Within LAK on r2SCAN geometries, a Zn atom (neighbours O at 1.92, 2.07, 2.07, 2.09 and 2.12 Å; nearest metal Zn at 3.02 Å; 4.39 Å from the defect) at interstitial H (charge 0; as H on metal; nearest metals Zn at 1.8 Å, Ga at 2.0 Å, Zn at 2.7 Å, In at 3.1 Å and Ga at 3.1 Å) in a-InGaZnO4 cooled at a rate of 270 × 10¹² K/s (remark: a learned potential made the glass; the structure isn't a minimum in HSE06; this form is never the stable one in HSE06) is found to have a s-orbital spin population in the atom's PAW sphere of -0.001 electrons, a p-projected spin density integrated over the atomic PAW sphere of 0.001 electrons and a net spin of d character in the atom's projector augmented-wave sphere of 0.007 electrons.